formula & case & method & remark & result \\
\hline
unsupported 8-cation-layer ZrO$_2$ (-101) slab cleaved from the monoclinic P21/c phase & double-sided H$_2$O adsorption, 4 per side per 35 Å² cell & r²SCAN on r²SCAN+rVV10 geometries & not checked against measurements; some molecules are loosely bound and turn easily; sensitive to the arrangement of H & magnitude of the vacuum-level step across the film 0.00 eV \\
unsupported 8-cation-layer HfO$_2$ (110) slab cleaved from the monoclinic P21/c phase & double-sided H$_2$O adsorption, 4 per side per 38 Å² cell & PBEsol on r²SCAN+rVV10 geometries & not checked against measurements; some molecules are loosely bound and turn easily; sensitive to the arrangement of H & magnitude of the vacuum-level step across the film 0.01 eV \\
unsupported 8-cation-layer Hf$_{0.5}$Zr$_{0.5}$O$_2$ (-101) slab cleaved from the monoclinic P21/c phase & alternating Hf and Zr planes, 1 HF adsorbed per 35 Å² cell on each surface & r²SCAN+rVV10 & not checked against measurements; sensitive to the arrangement of H & magnitude of the vacuum-level step across the film 0.00 eV; ΔIP vs. bare film (bulk VBM reference, mean of both surfaces) 0.92 eV \\